When an adlayer of N(CH3)2 on Si-terminated ZrSi2(021) (axes c < a < b) (0.92 nm² cell) is calculated with rev-vdW-DF2 (remark: not checked against measurements; the surface itself rearranges; a forced packing, past saturation), the adsorbate formation energy, averaged over all adsorbates at 6.6/nm², with respect to CH4(g), NH3(g) and H2(g) is 1.83 eV.
We ran HISS on a N-site vacancy in sinoite (Si2N2O) (total spin moment of 0 μB in the +1 charge state and 1 μB in the 0 charge state) (remark: the same atoms are lower as another defect; this method missed its lab check) and found that its transition level ε(+1/0) measured from the VBM is 3.51 eV and its donor ionization energy (+1/0) is 3.92 eV.
We ran rev-vdW-DF2 on an overlayer of NH2 on Si-terminated Mo3Si(110) (surface cell area 1.35 nm²) and found that its work function of the adsorbate-covered surface at 5.9 per nm² is 2.61 eV, its average Bader charge per adsorbate at a coverage of 5.9 nm⁻² is -0.74 e, its work function of the adsorbate-covered surface at 8.9 per nm² is 2.66 eV, its average Bader charge per adsorbate at a coverage of 8.9 nm⁻² is -0.75 e, its work function of the adsorbate-covered surface at 10.3 per nm² is 2.34 eV and its average Bader charge per adsorbate at a coverage of 10.3 nm⁻² is -0.70 e.
When defect complex of Sn_Ga and F near the interface of amorphous Al2O3 on amorphous InGaZnO4 (in the amorphous InGaZnO4, 6.9 Å away from interface 1) is calculated with HSE06 (remark: one site in one model; includes a wider rearrangement of the stack; not checked against measurements), the binding energy versus interstitial F 6.3 Å into amorphous InGaZnO4, positive if bound, p-type limit with E_F at the a-InGaZnO4 VBM is -2.53 eV, the binding energy of F relative to interstitial F at 6.3 Å into the amorphous InGaZnO4, positive for bound, E_F at the a-InGaZnO4 midgap is 0.09 eV and the binding energy versus interstitial F 6.3 Å into amorphous InGaZnO4, positive if bound, n-type limit with E_F at the a-InGaZnO4 CBM is 0.23 eV.
We ran HSE06 ΔSCF on r2SCAN+rVV10 geometries on a Cl atom (in AlCl2; bonded to Al; accepting an H bond from O; one of 2 alike) of the adsorbed product of the step O-H* + AlCl3 → O-AlCl2* + HCl on (101)-oriented α-cristobalite SiO2 with a single-silanol surface concentration of 4.9 × 10¹⁴ cm⁻² (surface concentration Γ = 0.61 nm⁻²) (remark: its lab check passed, but had no case like this; the product may have lower forms) and found that its Cl 2p3/2 core ionization energy (relative to the vacuum level of the surface with no adsorbate, calibrated using one experimental peak) is 205.12 eV.
We ran B2GP-PLYP-D3(BJ)//ωB97X-D3(BJ) on the gas-phase dissociative electron attachment e⁻ + ZnMe(NiPr2) → Zn(NiPr2) + CH3⁻ (remark: not checked against measurements) and found that its thermochemical onset at 0 K is 3.25 eV.
We ran PBEsol + Boltzmann transport with a constant mean free path on Td-NbIrTe4 in Pmn21 (r2SCAN structure, axes a < b < c) (remark: the same calculation in r2SCAN missed its lab check; without dispersion, so weakly bound layers or chains may lie too far apart; so anisotropic that a polycrystal's value can lie far from the mean) and found that its ordinary low-field Hall coefficient R_H for B ∥ a at 295 K (negative for electrons) is 55.5 ×10⁻¹⁰ m³/C, its ordinary R_H at 295 K (H ∥ b, low-field limit, negative if electron-like) is 75.3 ×10⁻¹⁰ m³/C, its normal Hall coefficient at 295 K in a weak magnetic field parallel to c (negative for n-type conduction) is -145 ×10⁻¹⁰ m³/C and its orientation-averaged normal Hall coefficient at 295 K (low field, negative for n-type conduction) is -4.71 ×10⁻¹⁰ m³/C.
When CHC adsorbed on Co/Si-terminated CoSi2(110) is calculated with rev-vdW-DF2, the q_ads (Bader) is -1.50 e, the change in work function due to adsorption of one adsorbate per 1.21 nm² is -0.20 eV and the highest harmonic vibrational frequency of the adsorbate is 3021 cm^-1.
When an O atom (bonded to 1 In, 1 Ga and 2 Zn; 3.17 Å from the defect) at an O vacancy holding one H (charge -1; as H on metal; the missing O was bonded to 1 In and 2 Zn; nearest metals Zn at 1.9 Å, Zn at 1.9 Å, In at 2.5 Å, Zn at 3.0 Å and Ga at 3.1 Å) in amorphous In-Ga-Zn oxide (In:Ga:Zn = 1:1:4) is calculated with LAK on r2SCAN geometries (remark: such values missed their lab check; a learned potential made the glass; metals trap two of the electrons, and in HSE06 such forms are almost never as stable as charge +1; includes a lasting rearrangement of the glass), the C_Q(¹⁷O) is -2.01 MHz.
When an N atom (bonded to 6 Ti at 2.01 to 2.13 Å; 3.0 Å from the defect's centre; 4.2 Å into the electrode from the electrode's outer plane) at an N vacancy (4.2 Å into the electrode from the electrode's outer plane) in a stack of amorphous SiO2 film with TiN(001) top and bottom electrodes and 1.7 × 10¹⁴ cm⁻² of extra oxygen is calculated with r2SCAN ΔSCF (remark: atoms' shifts narrowly missed their lab check; one small model of the interface), the N 1s core-level shift relative to the same atom in the defect-free structure is 0.11 eV.
We ran HSE06 + Boltzmann transport with a constant relaxation time on orthorhombic PtGe2 in Pnnm (r2SCAN cell and atomic positions, with b > a > c) (remark: the same calculation in r2SCAN missed its lab check on Hall coefficients for a constant mean free path) and found that its ordinary low-field Hall coefficient R_H for B ∥ a at 295 K (negative for electrons) is 6.64 ×10⁻¹⁰ m³/C, its ordinary R_H at 295 K (H ∥ b, low-field limit, negative if electron-like) is 2.86 ×10⁻¹⁰ m³/C, its normal Hall coefficient at 295 K in a weak magnetic field parallel to c (negative for n-type conduction) is 4.05 ×10⁻¹⁰ m³/C and its orientation-averaged normal Hall coefficient at 295 K (low field, negative for n-type conduction) is 4.52 ×10⁻¹⁰ m³/C.
We ran rev-vdW-DF2 on HfBr3 adsorbed on Hf/N-terminated HfN(100) and found that its smallest bond length between Hf of the adsorbate and N of the surface is 2.10 Å, its nearest-neighbour distance from adsorbate Hf to surface Hf is 3.12 Å, its smallest bond length between Br of the adsorbate and Hf of the surface is 2.76 Å and its maximum Hf–Br bond distance in the adsorbate is 2.72 Å.
We ran HSE06-D3(BJ)//r2SCAN+rVV10 on MoO2Br2 adsorbed on a full inhibitor layer of acetic acid (bound by AcOH + NH2* → C2H3O2* + NH3; 4.3 per nm²), less one molecule per cell, on amorphous Si3N4 with 4.3 NH2 and 4.3 NH per 100 Å² of surface (1.16 nm² supercell) (remark: not checked against measurements; one patch of a glass that a learned potential made; the slab has a lower form) and found that its molecular adsorption energy (negative if bound) is -1.49 eV.
When a single gas-phase pair of neutral Xe and Au atoms (b = 0 trajectory on the lowest electronic state found, as a function of relative translational energy) is calculated with scalar-relativistic r2SCAN (remark: not checked against measurements), the r_min(E = 1 eV) is 2.280 Å, the r_min(E = 3 eV) is 2.081 Å, the r_min(E = 10 eV) is 1.827 Å, the r_min(E = 30 eV) is 1.573 Å, the r_min(E = 100 eV) is 1.288 Å and the r_min(E = 300 eV) is 1.039 Å.
When gaseous IrO2Br2 (name: dibromodioxoiridium) is calculated with ωB97M-V//ωB97X-D3(BJ), the ΔE_relax (cation, neutral geometry → cation geometry) is -0.27 eV and the E(anion//anion) − E(anion//neutral) is -1.20 eV.
When the gas-phase dissociation GaMe2(NHMe) → GaMe(NHMe) + CH3 is calculated with PBE0-D3(BJ)//ωB97X-D3(BJ) (remark: not checked against measurements), the 0 K bond dissociation energy is 3.18 eV.
We ran r2SCAN with semicore states on the 8 Ga atoms in amorphous In-Ga-Zn oxide (In:Ga:Zn = 5:1:3) (defect-free, quenched sample 2) (remark: such values missed their lab check; a learned potential made the glass) and found that its site-averaged absolute value of C_Q for ⁷¹Ga (all Ga sites) is 16.1 MHz.
When the gas-phase ion-pair formation e⁻ + SiMe2(iPr) → SiMe(iPr)⁺ + CH3⁻ + e⁻ is calculated with ωB97M-V//ωB97X-D3(BJ) (remark: not checked against measurements), the thermochemical onset at 0 K is 10.06 eV.
When an N atom (bonded to 3 Ge at 1.84 to 1.89 Å; 0.7 Å into the amorphous GeO2 from the interface) in a stack of nitrided GeO2 film on the Ge(001) substrate is calculated with HSE06 ΔSCF (remark: atoms' shifts narrowly missed their lab check; one small model of the interface), the N 1s BE (vs. Ge VBM, calibrated to one measured peak) is 397.60 eV.
We ran CCSD(T)//PBE0-D3(BJ) on the gas-phase reaction NbF5(py) → NbF5 + pyridine (py: pyridine) (remark: not checked against measurements) and found that its ΔH_diss(298 K) of the bond is 134.7 kJ/mol.
We ran r2SCAN-D4//ωB97X-D3(BJ) on the gas-phase oxidative addition Ni(CO)3 + HI → NiHI(CO)3 (remark: the same calculation in ωB97M-V missed its lab check on activation energies; one step's saddle wasn't found in DFT) and found that its enthalpy of the singlet transition state for step 2 of 2 relative to the separated reactants at 298 K is 7.6 kJ/mol.
When the Si-N bond-breaking step in wet etching of SiCN (modeled by the Si(NH2)3-N(CH3)SiH3 cluster) by liquid water (associative mechanism, in pure water, 3 extra water molecules treated explicitly) is calculated with r2SCAN-D4/SMD//B3LYP-D4 (remark: this method missed its lab check; the change with temperature is unreliable; probably overstates the barrier, as another protonated group would leave first; ωB97M-V's Si-N barriers are far below those from measured etch rates), the log₁₀(k_TST/s⁻¹) per bond (pure H₂O, 80 °C) is -1.5 and the log₁₀(k_TST/s⁻¹) per bond (pure H₂O, 160 °C) is 0.8.
We ran HSE06 on r2SCAN geometries on 3C-SiC (F-43m) with In on 3.12% of the C sites (1.5×10²¹ cm⁻³) (periodic array of neutral dopants, at the undoped r2SCAN lattice, no spin-orbit coupling) (remark: not checked against measurements) and found that its band velocity relative to the undoped band's (corrected for the array's band folding, valence band, at the level that one hole per dopant would reach) is 0.93, its percentage of spectral weight left in the unfolded valence band at the level reached if each dopant contributed one hole is 69 %, its share of the band on In (valence band, at the level that one hole per dopant would reach) is 0.9 % and its share of the band on the replaced atom before doping (valence band, at the level that one hole per dopant would reach) is 2.3 %.
We ran rev-vdW-DF2//r2SCAN+rVV10 on the reaction Ta(NMe2)5 → C10H29N5Ta* + H* (by C-H scission; Ta(NMe2)5 = pentakis(dimethylamido)tantalum) on bare (0001) face of ruthenium (1.01 nm² supercell) (remark: not checked against measurements) and found that its ΔE_rxn (separated reactants → adsorbed products, surface annealed) is -2.51 eV.
When the etch step *In + *PH + HF(g) + H2O(g) → *In-F + *PH-H + H2O(g) (HF splitting its H-F bond over In and PH, with H2O as the proton's relay) on InP(100)-(2×2), ending in P dimers with one H each (1.39 nm² surface cell) is calculated with HSE06-D3(BJ)//r2SCAN+rVV10 (remark: not checked against measurements), the energy barrier from the adsorbed state is 0.99 eV, the transition-state energy relative to the separated reactants is -0.01 eV and the reverse barrier from the adsorbed products is 0.79 eV.
When an isolated pair of neutral Sn and Te atoms (lowest electronic state found) is calculated with scalar-relativistic r2SCAN, the E(HOMO) at a distance of 1.4 Å is -4.31 eV, the E(HOMO) at a distance of 1.5 Å is -4.58 eV, the E(HOMO) at a distance of 1.6 Å is -4.84 eV, the E(HOMO) at a distance of 1.8 Å is -5.32 eV, the E(HOMO) at a distance of 2 Å is -5.74 eV and the E(HOMO) at a distance of 2.2 Å is -6.06 eV.
We ran PBE0-D3(BJ)//ωB97X-D3(BJ) on the gas-phase proton-transfer reaction WCl5 + HCOOH → W(HCOO)Cl4 + HCl (remark: the same calculation in ωB97M-V missed its lab check on transition metals' reaction enthalpies; strong spin-orbit coupling is left out) and found that its Δ_rH(298 K) is -12.9 kJ/mol.
We ran transition-state theory on r2SCAN+rVV10 on the reaction HfCl4 → HfCl3* + Cl* at a full inhibitor layer of HCOOH (bound by HCOOH + OH* → CHO2* + H2O; 6.7 per nm²), less one molecule per cell, on amorphous HfO2 with 6.7 OH per nm² (1.19 nm² cell, gas at 10 Pa) (remark: not checked against measurements; from a constrained structure, not a true saddle; one patch of a glass that a learned potential made; other bonds change too; the product can fall back, so it assumes a further step that takes 1 s; with estimated vibrations) and found that its log10(net TOF / s⁻¹) at 150 °C, without competing reactions is 2.3, its log10(net TOF / s⁻¹) at 250 °C, without competing reactions is 2.5 and its log10(net TOF / s⁻¹) at 350 °C, without competing reactions is 0.2.
When a Ru-for-Y substitution in cubic Y2O3 in Ia-3 (8a site, CN = 6 (O), d_avg = 2.28 Å) is calculated with G0W0 from r2SCAN + r2SCAN relaxation energies (remark: less sure for a partly filled d or f shell; the host's gap may be too narrow; not converged with the cell's size; not checked against measurements), the acceptor ionization energy (0/-1) is 4.36 eV.
We ran PBEsol on rescaled r2SCAN geometries on Cl bound to the Al vacancy in tetragonal Al3Ti in I4/mmm (energetically preferred Al site, Cl adjacent to 4 Ti and 8 Al, includes forming the vacancy, chlorine uptake from HCl giving off H2, removed atom going to pure aluminum) (remark: not checked against measurements) and found that its dissolution energy neglecting zero-point vibrations is 1.89 eV and its solution energy E_sol with r²SCAN ZPE is 1.88 eV.
When gas-phase BH⁺ production via e⁻ + BH(OH2) → BH⁺ + H2O + 2e⁻ is calculated with r2SCAN-D4//ωB97X-D3(BJ) (remark: not checked against measurements; a structure keeps a stray imaginary mode; the neutral has a lower form), the thermochemical onset at 0 K is 9.89 eV.
When the aqueous cleavage of the Zr-N bond of ZrF3-NHZr(OH)3 (a cluster model of the oxidised surface of a nitride of Zr) by water (3 further explicit waters, in pure water, hydrolysis) is calculated with r2SCAN-D4/SMD//B3LYP-D4 (remark: this method missed its lab check; includes the metal's uptake of water; the metal may hold too few waters; forms with a further bridge, which can be much lower, were left out), the relative Gibbs energy of the pre-reactive complex (25 °C, separated reactants as zero) is -169.2 kJ/mol, the Gibbs free energy of activation for Zr–N bond cleavage at 25 °C relative to the separated reactants is -99.9 kJ/mol and the free energy of the product complex with respect to the isolated reactants at 25 °C is -212.8 kJ/mol.